| formula | symmetry | case | theory | remark | result | expt. |
|---|---|---|---|---|---|---|
| TiSSe | - | freestanding sheet, using the ReSSe cell parameters | revPBE | - | density of states within about 0.2 eV of the Fermi level 0.578 states/eV per atom | - |
| Si4GeSn3 | #35 | +1.6% (001) biaxial strain | r²SCAN | - | density of states within about 0.2 eV of the Fermi level 0.013 states/eV per atom; energy relative to the unstrained cell 4.637 meV/atom; mean in-plane stress, positive in tension 1.833 GPa | - |
| HgSnSeTe | #25 | - | LDA | - | calculated band gap 0.0 eV | - |
| Co2Nb | #227 | - | LDA | doubtful: it includes the strain energy of another functional's geometry | formation energy -0.2 eV/atom | formation enthalpy -13.7 kcal/mol, or -0.198 eV/atom (298 K) |